Calculated properties

crystal	space group	functional	remark	alloy formation enthalpy from the R-3m parent compounds TeSe2 and PoSe2 [meV per atom]
Po3TeSe8	P2/m, no. 10	HSE06+D3(BJ)	doubtful: it includes the strain energy of another functional's geometry	2.428